A surface Si atom (bonded to H and 2 Si, and to Sn of the adsorbate; level with the adsorbate-free surface's top heavy atom) beside reacted SnCl4 (split into Cl3Sn (on Si) and Cl (on Si)) on (2×1)-reconstructed Si(100) surface with each dimer atom capped by one H (coverage 0.85 × 10¹⁴ cm⁻²) was studied in PBEsol ΔSCF on r2SCAN+rVV10 geometries (remark: its lab check passed, but had no case like this; other products may be lower), where its Si 2p3/2 XPS binding energy referred to the vacuum level of the surface before adsorption and calibrated to a single measured peak equals 104.48 eV and its Si 2p3/2 CLS relative to the substrate component equals 0.49 eV.